{"formula": "α-Si3N4", "sg": "P31c", "case": "+1.5% biaxial strain in the (0001) plane", "xc": "GFN1-xTB (tight binding)", "hole mass (harmonic mean over directions) [m_e]": 2.514}
{"formula": "anosovite-type Ta3N5", "case": "-3.6% equibiaxial strain in (001)", "xc": "LDA", "hole mass (harmonic mean over directions) [m_e]": 0.495}
{"formula": "Li2H6SeSO10", "sg": "#1", "case": "under biaxial strain of +1.6% in the (010) plane, other dimensions fixed", "xc": "r²SCAN+D3(BJ)-ATM", "remark": "doubtful: this method may have relaxed the cell to another structure than the given one", "hole mass (harmonic mean over directions) [m_e]": 4.585, "energy relative to the unstrained cell [meV/atom]": 1.199, "mean in-plane stress, positive in tension [GPa]": 1.212}
{"formula": "Ca2TiSnO6", "sg": "#87", "xc": "SCAN", "remark": "doubtful", "hole mass (harmonic mean over directions) [m_e]": 2.241}
{"formula": "Sr2SnTiO6", "sg": "Fm-3m", "case": "at 5 GPa", "xc": "GGA-PBE", "hole mass (harmonic mean over directions) [m_e]": 1.116}
{"formula": "CdY2S4 thiospinel", "xc": "SCAN", "hole mass (harmonic mean over directions) [m_e]": 0.562}
{"formula": "Zr3SiO8", "sg": "C2/m", "xc": "GGA-PBE", "hole mass (harmonic mean over directions) [m_e]": 2.595}
{"formula": "Sc3InN4", "sg": "#215", "case": "-1% equibiaxial strain in (111)", "xc": "GGA-PBE", "remark": "doubtful", "hole mass (harmonic mean over directions) [m_e]": 3.637}
{"formula": "InI", "sg": "Cmcm", "case": "+1.6% uniaxial strain along [010]", "xc": "r²SCAN+D3(BJ)", "hole mass (harmonic mean over directions) [m_e]": 0.282}
{"formula": "rock-salt KBr", "sg": "Fm-3m", "case": "at 1 GPa", "xc": "GGA-PBE", "hole mass (harmonic mean over directions) [m_e]": 1.258}
{"formula": "Cd2Zn4S3Te3", "sg": "#8", "case": "+3% equibiaxial strain in (001)", "xc": "GGA-PBE", "hole mass (harmonic mean over directions) [m_e]": 0.203, "energy relative to the unstrained cell [meV/atom]": 10.12, "mean in-plane stress, positive in tension [GPa]": 1.993}
{"formula": "ZnAl2O4 spinel", "sg": "Fd-3m", "case": "-2.4% biaxial strain in the (001) plane", "xc": "GGA-PBE", "remark": "doubtful: the differences between the cells may be largely numerical noise or rounding", "hole mass (harmonic mean over directions) [m_e]": 1.216}
{"formula": "PF5", "sg": "P63/mmc", "xc": "rev-vdW-DF2", "remark": "doubtful", "hole mass (harmonic mean over directions) [m_e]": 8.499}
{"formula": "InAlS3", "sg": "R-3", "xc": "GGA-PBEsol", "hole mass (harmonic mean over directions) [m_e]": 0.666, "shear modulus (Hill average) [GPa]": 35.88, "Young's modulus (Hill average) [GPa]": 94.97, "elastic constant C11 [GPa]": 151.7, "elastic constant C12 [GPa]": 72.92}
{"formula": "HfTiO4", "sg": "#18", "case": "-3% equibiaxial strain in (001)", "xc": "GGA-PBE", "hole mass (harmonic mean over directions) [m_e]": 1.201, "mean in-plane stress, positive in tension [GPa]": -9.919}
{"formula": "SnSiO4", "sg": "P2", "case": "-0.75% uniaxial strain along [010]", "xc": "GGA-PBE", "remark": "doubtful", "hole mass (harmonic mean over directions) [m_e]": 5.725}